| Formula | Space group | System | Method | Remark | Result |
|---|---|---|---|---|---|
| bare monoclinic HfO2(-111) | - | F atom (bonded to Hf of the surface; F-surface Hf 2.03 Å) of reacted NF3 (split into NO (with O from the slab, with no bond to the surface) and 3 × F (on Hf)), coverage 0.76 per nm² | PBEsol ΔSCF on r2SCAN+rVV10 geometries | its lab check passed, but had no case like this; other products may be lower | core-level F 1s binding energy (from the vacuum level of the adsorbate-free surface, calibrated to one measured line) 689.24 eV |
| Ni_6 cluster on the clean NiAl(110) surface | - | without surface reaction | RPBE | the same calculation in r2SCAN+rVV10 missed its lab check; the program warned about an electronic state | energy of the heaped or upright form less the flat-lying form 0.33 eV |
| diamond-cubic germanium | Fd-3m, cubic | Na_{i}, lowest-energy structure on the migration pathway | r²SCAN | this method missed its lab check | isotropic principal value of the elastic dipole (positive if it expands the crystal) (charge +1, Fermi level at the valence band top) 8.0 eV |
| elementary step Si3H8* → SiH3SiH2SiH2* + H* on the Si-terminated (210) surface of TiSi (cell with b < c < a) | - | - | rev-vdW-DF2 | it probably has a faster way to split | Si-H distance in the transition state (breaking bond) 1.76 Å; magnitude of the transition state's imaginary frequency (rigid slab) 372 cm-1; net Bader charge on the adsorbate in the transition state -1.28 e; zero-point correction to the forward barrier -0.09 eV |
| C in place of one Ru atom 4.2 Å below the Ru(0001) surface | - | C relaxes off the site | RPBE on rescaled rev-vdW-DF2 geometries | the same calculation in rev-vdW-DF2 missed its lab check on pure metals | substitution energy (C taken from gaseous CH4 minus 2 H2, Ru returned to solid Ru) 4.64 eV |
| unmodified α-Al2O3(0001) surface | - | ligand transfer O* + NbCl5 → O-NbCl4* + Cl*, which hands Cl to a top Al atom (originally bonded to 3 O), surface unit cell of 1.37 nm² | r2SCAN+rVV10 | - | zero-point correction to the activation barrier (from the adsorbed state) -0.01 eV; zero-point correction to the transition-state energy (relative to the separated reactants) 0.01 eV; zero-point correction to the adsorption energy before reaction 0.02 eV; zero-point correction to the reaction energy (from the separated reactants to the product) 0.01 eV |
| α-quartz silicon dioxide | P3221, trigonal | nearest-neighbor Va_{O}–Va_{Si} pair, charge -1, spin 1/2, about C1 symmetry, nucleus: Si with 4 O at 1.59 to 1.65 Å, 1.59 Å from the atom with the most spin | DD-PBE0 on HSE06 geometries | - | net spin on the atom (in its Voronoi cell) 0.002 electrons |
| cobalt monosilicide | P213, cubic | free-standing 1.75 nm thick (100) film, thickness 32 atomic layers, two mixed Co/Si surfaces, each cut 0.87 Å above the underlying Co/Si layer | PBEsol on rescaled r2SCAN geometries | functionals differ widely on its moments | density of states at the Fermi level 0.460 states/(eV atom) |